Simulation summary

Compound & Symmetry & Case & Theory & Remark & Result \\
\hline
S₄Se₂Sn₃ & #146 & two-dimensional (2D) nanosheet, 2 layers & HISS & - & theoretical E_g^dir 2.467 eV; m_h* (harmonic average over directions) 0.497 mₑ \\
wadsleyite (dimagnesium silicate) & #74 & titanium substituting for magnesium (site 1 of 3), 1 in 8 & HSE06 & - & length of lattice vector a 5.728 Å; lattice constant b 11.51 Å; unit-cell parameter c 8.312 Å; average of the 6 shortest interatomic distances from the doping site 2.133 Å; change in average atomic volume 1.854 % \\
cubic titanium(IV) sulfide & #227 & lutetium substituting for titanium, 1 in 16 & vdW-DF2 & doubtful: it includes the strain energy of another functional's geometry & ΔE_sub -0.54 eV \\
CoRuSc₆ & #139 & neutral cobalt vacancy, 32-atom cell & vdW-DF2 & - & density of states N(E) averaged over approximately E_F ± 0.4 eV 1.294 states/eV per atom; electron spin polarization in an energy window around E_F 0.84 %; maximum local spin moment 0.175 μB \\
Mo₆Ta₅Zr & #12 & neutral molybdenum vacancy (14-fold site), 24-atom cell, from the pure elements & PBEsol & doubtful: it relaxed to a cell whose proportions differ from the given one's by over 8% & formation enthalpy 2.88 eV \\
Mg2Cu3Zn & P63/mmc & neutral Zn-on-Cu antisite, 36-atom cell, from the pure elements & r²SCAN+D4 & - & formation enthalpy -0.23 eV \\
thallous fluoride & - & slab model of the (010) surface, about 9 Å thick & PBEsol & - & theoretical E_g^dir 3.454 eV \\
IrPd3Al4 & R3 & Pt substituting for Ir, 1 in 4 & HSE06 & - & density of states N(E) averaged over approximately E_F ± 0.4 eV 0.300 states/eV per atom \\
In₅La₉Ru₄ & #139 & zinc substituting for indium (8-fold site), 1 in 10 & r²SCAN & - & ΔE_sub 0.94 eV \\
WMo & - & (100) film, about 8 Å thick, with Nb for the outermost Mo & rev-vdW-DF2 & - & vacuum work function 4.26 eV \\
CsGaH₄ & #62 & neutral gallium vacancy, 48-atom cell & DD-RSH-CAM & - & theoretical width of the largest electronic gap close to E_F 5.684 eV; theoretical occupied-unoccupied gap 1.944 eV; total spin magnetic moment of the cell 1 μB; maximum local spin moment 0.014 μB \\
AgAu₃Zn₄ & #166 & - & r²SCAN & - & cell volume per atom 15.6 A^3/atom \\
BaCaPbSe₄Sr & #10 & - & PBEsol+D3(BJ) & doubtful: it includes the strain energy of another functional's geometry & ΔE_mix vs. P2/m Sr₂CaPbSe₄ and P2/m Ba₂CaPbSe₄ 16.16 meV per atom \\
BaMgS₂ & #62 & (001) facet, 20.7 Å film & PBEsol & - & electron affinity 3.65 eV \\
Au₄HfSc & #123 & - & OFR2 & - & density of states N(E) averaged over approximately E_F ± 0.2 eV 0.266 states/eV per atom \\
In₃Pd₂ & #12 & - & r²SCAN & - & theoretical band gap 0.00 eV \\
Hg₃Se₄Te₂Zn₃ & #8 & - & BEEF-vdW & doubtful: it includes the strain energy of another functional's geometry & enthalpy of formation -0.30 eV atom⁻¹ \\
ClF₄K₅ & #166 & neutral potassium vacancy (site 2 of 3), 40-atom cell, from the pure elements & SevenNet-0 (machine-learned potential) & - & formation enthalpy 4.17 eV \\
AlGe₂La & #63 & (001) facet, 7.1 Å film & PBEsol & - & vacuum work function 3.59 eV \\
Al3P2As & P3m1 & Si substituting for As, 1 in 4 & HSE06 & doubtful: a missing or small moment may come from starting with too little spin, or none & total spin magnetic moment of the cell 0.000 μB; maximum local spin moment 0.000 μB \\
NbPdAu7 & Imm2 & - & PBEsol & - & density of states N(E) averaged over approximately E_F ± 0.4 eV 0.730 states/eV per atom; ΔE_mix vs. I4/mmm NbPd₈ and I4/mmm NbAu₈ -6.422 meV per atom \\
C₂UW & #62 & (001) facet, 5.5 Å film & PBEsol & - & density of states N(E) averaged over approximately E_F ± 0.2 eV 1.180 states/eV per atom \\
MnS₃Zr & #11 & (100) facet, 13.9 Å film & optB86b-vdW & - & vacuum work function 5.12 eV \\
PbSbO2I & - & (110) film, about 11 Å thick (on the ordered crystal's own axes), with Br for the outermost I & HISS & - & theoretical E_g^dir 3.674 eV \\